DFT results

Crystal	Symmetry	System	Functional	Remark	Result
ordered Cd$_{0.5}$Zn$_{0.5}$S$_{0.75}$Te$_{0.25}$	R3m, No. 160	under biaxial strain of -3% in the (0001) plane, other dimensions fixed	PBEsol	without LO-TO splitting	highest-frequency Γ mode without LO–TO splitting 347 cm^-1
VS$_2$	Pa$\bar{3}$, No. 205	at the lattice parameters of MnS$_2$	r²SCAN	-	lowest optical phonon frequency at Γ (imaginary shown as negative) 163.0 cm^-1